DFT results

a-InGaZnO4 obtained at a quenching rate of 3 K ps⁻¹, O atom (bonded to 1 In, 1 Ga and 1 Zn; 2.95 Å from the defect) at interstitial H (charge -1; as H on metal; nearest metals Zn at 1.6 Å, Zn at 1.8 Å, Ga at 2.8 Å, Ga at 3.0 Å and In at 3.1 Å) by DFT (r2SCAN) (remark: such values missed their lab check; a learned potential made the glass; usually not the lowest form at this charge) -> C_Q (e²qQ/h) of ¹⁷O 3.24 MHz, quadrupolar asymmetry parameter η_Q 0.64